r2SCAN meta-GGA run on Lu6Pt14Cu7Be (No. 2) finished: volume = 16 Å³/atom
r2SCAN meta-GGA run on ordered Mg0.2Cd0.8O (310) (No. 87) finished: surface energy = 0.8 J/m2
r2SCAN meta-GGA run on K2Zr3Pd9P7 (No. 174) finished: volume = 17 Å³/atom
r2SCAN meta-GGA run on NbPd3 (No. 194) finished: shear modulus = 86 GPa, Young's modulus = 228 GPa